Computed values

We ran r²SCAN on Li₄BeTeBr₄ in P3m1, no. 156 and found that its formation energy per atom is -1.45 eV per atom.
We ran r²SCAN on RbAs₃F₁₀ in Cm, no. 8 and found that its formation energy per atom is -2.38 eV per atom.
We ran r2SCAN+rVV10 on Pb₄SnTe₅ in I4/mmm, no. 139 and found that its formation energy per atom is -0.45 eV per atom.
We ran r²SCAN on V₄WGaC₄ in P6̄m2, no. 187 (without spin polarization) and found that its formation energy per atom is -0.52 eV per atom.
We ran r²SCAN on cubic Rb₃Sb and found that its formation energy per atom is -0.50 eV per atom.
When RbO₃ in I4/mcm, no. 140 is calculated with r²SCAN, the formation energy per atom is -0.66 eV per atom.
We ran r2SCAN+U on K₂NiCoF₆ in P4/mmm, no. 123 and found that its formation energy per atom is -2.69 eV per atom.
When LaSbAs in P4/nmm, no. 129 is calculated with r2SCAN+rVV10, the formation energy per atom is -1.04 eV per atom.
When TiP2Se3S3 in P1 is calculated with r²SCAN, the formation energy per atom is -0.60 eV per atom.
We ran r2SCAN+rVV10 on BaZrSe3 in Pnma and found that its formation energy per atom is -1.94 eV per atom.
We ran GGA-PBE on CuS6 in C2 and found that its formation energy per atom is 0.02 eV per atom.
When CaNiF₆ in R3̄, no. 148 is calculated with r²SCAN, the formation energy per atom is -2.68 eV per atom.
When Ba₃Zr₂Os₂O₁₂ in P4̄m2, no. 115 is calculated with r²SCAN, the formation energy per atom is -2.68 eV per atom.
When LiPt₂Be in P4/mmm, no. 123 is calculated with r²SCAN, the formation energy per atom is -0.71 eV per atom.
When RbKAu2Te2 in P-3m1 is calculated with r2SCAN+rVV10, the formation energy per atom is -0.74 eV per atom.
When Cs₂AgICl₆ in I4/mmm, no. 139 is calculated with r2SCAN+rVV10, the formation energy per atom is -1.27 eV per atom.
When Co2Ge3O8 in R-3m is calculated with r2SCAN+U, the formation energy per atom is -1.64 eV per atom.
When GdAsTe in P6̄2m, no. 189 is calculated with GGA-PBE, the formation energy per atom is -0.81 eV per atom.
When Ti2S3 in R-3c is calculated with r²SCAN, the formation energy per atom is -1.58 eV per atom.
We ran r²SCAN on YNi4Sn in P6/mmm and found that its formation energy per atom is -0.33 eV per atom.
We ran r²SCAN on ThRhIrZn in P4/nmm, no. 129 and found that its formation energy per atom is -0.57 eV per atom.
When Ac2SnI2 in R-3m is calculated with rev-vdW-DF2, the formation energy per atom is -1.21 eV per atom.
When Cs₂NaMoF₆ in P6̄m2, no. 187 is calculated with r²SCAN, the formation energy per atom is -2.86 eV per atom.
We ran r2SCAN+D4 on AgGaP₂Se₆ in P3̄1c, no. 163 and found that its formation energy per atom is -0.28 eV per atom.
When MgB₂O₄ in P2₁, no. 4 is calculated with r2SCAN0, the formation energy per atom is -2.78 eV per atom.
When NbIBr₃ in Immm, no. 71 is calculated with r2SCAN+rVV10, the formation energy per atom is -0.94 eV per atom.
When Y₂Ni₂Ge in Immm, no. 71 is calculated with r²SCAN, the formation energy per atom is -0.62 eV per atom.
When Li₂CrSb in I4/mmm, no. 139 is calculated with GGA-PBE, the formation energy per atom is -0.08 eV per atom.
When RbK₂SmV₂O₈ in P3̄m1, no. 164 is calculated with r2SCAN+rVV10, the formation energy per atom is -2.81 eV per atom.
When La₂AuN₂F in P2/m, no. 10 is calculated with r²SCAN, the formation energy per atom is -1.41 eV per atom.
We ran r²SCAN on Be₃BN₃ in R3c, no. 161 and found that its formation energy per atom is -1.07 eV per atom.
We ran r²SCAN on NaTlCl4 in P21/c and found that its formation energy per atom is -1.28 eV per atom.